Calculations on ordered Ge0.5Si2.5C in Amm2 with r²SCAN yield a density of states within about 0.2 eV of the Fermi level of 0.068 states/eV per atom.
With MACE-MPA-0 (machine-learned potential), we obtain for Ni2PtCo in P4/mmm a volume of 12.3 Å³ per atom.